## clean Cu(111) surface, reaction [C2H3O2]* + Ta(NMe2)5 → NMe2* + [C2H3O2]Ta(NMe2)4* (Ta(NMe2)5 = pentakis(dimethylamido)tantalum) at a full inhibitor layer of acetic acid (bound by AcOH → C2H3O2* + ½ H2; 6.7 per nm²), less one molecule per cell,, cell footprint 1.48 nm²
r2SCAN+rVV10 results
remark: not checked against measurements; a product has no bond to the surface, and might desorb; a surface atom is drawn up, over an unknown barrier
reaction energy (from the separated reactants to the adsorbed products): -0.50 eV

## a-ZrO2, reaction Zr-O + H2O → Zr-OH + H-O of one molecule with one Zr-O bond, single reaction site picked for a low TS: breaking bond 1.99 Å, first shell of attacked Zr 6 O, first shell of leaving O 2 Zr, angle at leaving atom 119°
r2SCAN on r2SCAN+rVV10 geometries results
remark: the same calculation in r2SCAN+rVV10 missed its lab check on reaction energies; a learned potential made the glass; other bonds change too; the search is unsure in glasses with a metal; the attacked bond doesn't fully break
reaction energy (from the free gas and the empty glass, negative if favourable): -0.33 eV

## Ge(001)-(2×1):H, reaction SiHSiH3(g) + H* → SiH2(SiH3)* (insertion in a surface bond) at a surface Sn atom next to Ge, cell cross-section 2.56 nm² parallel to the surface
ωB97M-V//r2SCAN+rVV10 with a CCSD(T) cluster correction results
remark: not checked against measurements; a structure isn't fully relaxed
reaction energy (from the separated reactants to the product): -3.06 eV

## Br-covered Mo(110) (3.6 Br atoms per nm² on the terrace), etch step *MoBr + *Br → MoBr2(g) (the Mo is an adatom, and takes Br from the terrace), simulation cell with a 1.12 nm² cross-section parallel to the surface
RPBE//r2SCAN+rVV10 results
remark: not checked against measurements; the open-shell product is less sure
reaction energy (to the separated products): 4.38 eV
desorption energy of the gaseous product: 4.60 eV

## hydroxylated α-cristobalite SiO2(101) with 4.9 single silanols per nm², reaction O-Mo(NtBu)2(NMe2)* → O-Mo(NtBu)(NMe2)(NH)* + Me2C=CH2 (alkene elimination; following O-H* + Mo(NtBu)2(NMe2)2 → O-Mo(NtBu)2(NMe2)* + HNMe2; the grafted Mo is bonded to one O of the surface), cell cross-section 1.63 nm² parallel to the surface
HSE06-D3(BJ)//r2SCAN+rVV10 results
remark: not checked against measurements
reaction energy (to the separated products): 2.32 eV
reaction energy (to the separated products, at the best site found): 1.35 eV
reaction energy (to the adsorbed products, before desorption): 1.72 eV
desorption energy of the gaseous product: 0.59 eV

## clean TiN(100) surface, reaction Ru(tmm)(CO)3 → Ru(tmm)(CO)2* + CO* (Ru(tmm)(CO)3 = tricarbonyl(trimethylenemethane)ruthenium) at a full inhibitor layer of hexanethiol (bound by HexSH → C6H13S* + ½ H2; 5.6 per nm²), less one molecule per cell,, cell footprint 1.78 nm²
rev-vdW-DF2//r2SCAN+rVV10 results
remark: not checked against measurements
reaction energy (from the separated reactants to the adsorbed products): 1.90 eV

## reaction MoCl4* + SiH3* → MoCl3* + SiH3Cl* on Si-terminated hexagonal MoSi2(10-11)
r2SCAN+rVV10//rev-vdW-DF2 results
remark: this method puts whole depositions too far uphill; the surface itself rearranges
reaction energy (each species adsorbed separately): 0.20 eV

## dissociation of Al(CH3CH(CH2)CH3)2Br* into Al(CH3CH(CH2)CH3)2* and Br* on Al/Sc-terminated Al3Sc(111)
rev-vdW-DF2 results
remark: this method puts whole depositions too far uphill
reaction energy (each species adsorbed separately): -0.17 eV

## IrCl3* + Al* -> IrCl2* + AlCl* on Ir (111)
rev-vdW-DF2 results
remark: this method puts whole depositions too far uphill; a bond is so stretched that an adsorbate may be little more than its pieces
reaction energy (each species adsorbed separately): -1.28 eV

## the reaction CH3NH* → CH2NH* + H* on Al/Ir-terminated IrAl(110)
r2SCAN+rVV10//rev-vdW-DF2 results
remark: not checked against measurements
reaction energy (each species adsorbed separately): -0.35 eV

## reaction CH3NCH* → CH3N* + CH* on Si/Ti-terminated C54-TiSi2(131) (axes a < b < c)
optB88-vdW//rev-vdW-DF2 results
remark: not checked against measurements
reaction energy (each species adsorbed separately): -0.98 eV

## a-Si2N2O, reaction Si-N + H2O → Si-OH + H-N of one molecule with one Si-N bond, one bond chosen as representative, 1.75 Å long, coordination 4 N at the attacked Si and 3 Si at the leaving N, angles to the bond at that N 109° and 121°
r2SCAN+rVV10 results
remark: this method missed its lab check on reaction energies; a learned potential made the glass; the attacked bond doesn't fully break
reaction energy (from the free gas and the empty glass, negative if favourable): 1.10 eV

## hydrogen-terminated Si(001)-2×1 surface with one germanium atom on the nearest equivalent top-layer site that is not bonded to the reacting site, reaction H* + H* → H2(g) (recombinative desorption) at neighbouring atoms of two dimers in one row (Si-H and Si-H), cell cross-section 2.36 nm² parallel to the surface
rev-vdW-DF2//r2SCAN+rVV10 results
remark: not checked against measurements
reaction energy (to the separated products): 2.24 eV
reaction energy (to the adsorbed products, before desorption): 2.16 eV
desorption energy of the gaseous product: 0.08 eV

## boron-doped amorphous silica (4 B per 15 Si, Si30B8O72 supercell), reaction B-O + NH3 → B-NH2 + H-O of one molecule with one B-O bond, for one 1.36 Å B–O bond chosen for a low-energy transition state, attacked B bonded to 3 O, leaving O bonded to 1 B and 1 Si with a bond angle of 141°
PBE0-D3(BJ) on r2SCAN+rVV10 geometries results
remark: the same calculation in r2SCAN+rVV10 missed its lab check on reaction energies; the glass is a bond-switching model
reaction energy (from the free gas and the empty glass, negative if favourable): -0.30 eV

## decomposition of surface-bound SiHCl to surface-bound SiH and chlorine adatom on Ru(0001)
rev-vdW-DF2 results
remark: not checked against measurements
reaction energy (each species adsorbed separately): -0.48 eV

## amorphous Ta2O5 with 4.7 OH per 100 Å² of surface, reaction [C6H6N]* + HfCl4 → Cl* + [C6H6N]HfCl3 at a full inhibitor layer of aniline (bound by aniline + OH* → C6H6N* + H2O; 3.9 per nm²), less one molecule per cell,, cell footprint 1.27 nm²
r2SCAN+rVV10 results
remark: not checked against measurements; one patch of a glass that a learned potential made; the slab has a lower form
reaction energy (from the separated reactants to the separated products): 0.73 eV

## low-k organosilicate glass (SiCOH) with a 1:1 CH3:Si ratio (Si22C22O33H66 supercell), reaction Si-CH3 + H2 → Si-H + CH4 of one molecule with one Si-CH3 bond, representative scissile bond of 1.84 Å, attacked Si center bearing 3 O and 1 C, departing C bearing 3 H and 1 Si, angled 111°, 111° and 111° from that bond
PBE0-D3(BJ) on r2SCAN+rVV10 geometries results
remark: the same calculation in r2SCAN+rVV10 missed its lab check on reaction energies; the glass is a bond-switching model
reaction energy (from the free gas and the empty glass, with the by-product removed to the gas, negative if favourable): -0.07 eV

## amorphous InGaZnO4 with 6.9×10¹⁴ OH/cm², reaction O-H* + Si(OEt)4 → O-Si(OEt)3* + EtOH (first ligand exchange), cell cross-section 1.16 nm² parallel to the surface
HSE06-D3(BJ)//r2SCAN+rVV10 results
remark: not checked against measurements; one patch of a glass that a learned potential made
reaction energy (from the separated reactants to the separated products): -1.23 eV
reaction energy (from the separated reactants to the separated products, at the best site found): -1.28 eV
reaction energy (from the separated reactants to the adsorbed products, before desorption): -1.93 eV
desorption energy of the gaseous product: 0.70 eV

## amorphous HfO2 with 6.7×10¹⁴ OH/cm², reaction O-H* + MoO2Cl2 → O-MoO2Cl* + HCl (first ligand exchange), cell cross-section 1.19 nm² parallel to the surface
rev-vdW-DF2//r2SCAN+rVV10 results
remark: not checked against measurements; one patch of a glass that a learned potential made; other bonds change too
reaction energy (from the separated reactants to the separated products): -0.42 eV
reaction energy (from the separated reactants to the adsorbed products, before desorption): -0.95 eV
desorption energy of the gaseous product: 0.52 eV

## decomposition of surface-bound BBB to surface-bound B2 and boron adatom on Rh(211)
optB88-vdW//rev-vdW-DF2 results
remark: not checked against measurements; the surface itself rearranges
reaction energy (each species adsorbed separately): -0.25 eV

## AlH2(N(CH3)3)* → AlH(N(CH3)3)* + H* on Ni(111)
RPBE//rev-vdW-DF2 results
remark: this method puts whole depositions too far uphill
reaction energy (each species adsorbed separately): -0.21 eV

## amorphous TiO2 with 4.1 OH per nm², reaction O-[C5H13O2Si]* + Hf(NMe2)4 → O-Hf(NMe2)3* + [C5H13O2Si]NMe2 (Hf(NMe2)4 = tetrakis(dimethylamido)hafnium) at a full inhibitor layer of trimethoxy(propyl)silane (bound by Si(nPr)(OMe)3 + H* → SiC5H13O2* + CH4O; 2.0 per nm²), 1.46 nm² cell
HSE06-D3(BJ)//r2SCAN+rVV10 results
remark: not checked against measurements; one patch of a glass that a learned potential made
reaction energy (from the separated reactants to the adsorbed products): -1.04 eV

## the reaction Mo(NH)I* + H* → Mo(NH)* + HI* on Mo/N-terminated β-Mo2N(001)
rev-vdW-DF2 results
remark: this method puts whole depositions too far uphill; the program warned about an electronic state
reaction energy (each species adsorbed separately): 2.62 eV

## amorphous MoO3 with 4.1 × 10¹⁴ OH/cm² (model of Mo native oxide), reaction O-H* + Hf(NMe2)4 → O-Hf(NMe2)3* + HNMe2 (Hf(NMe2)4 = tetrakis(dimethylamido)hafnium) at a full inhibitor layer of aniline (bound by aniline + OH* → C6H6N* + H2O; 2.7 per nm²), less one molecule per cell,, cell footprint 1.46 nm²
HSE06-D3(BJ)//r2SCAN+rVV10 results
remark: not checked against measurements; one patch of a glass that a learned potential made
reaction energy (from the separated reactants to the adsorbed products): -3.05 eV
reaction energy (from the separated reactants to the separated products): -1.83 eV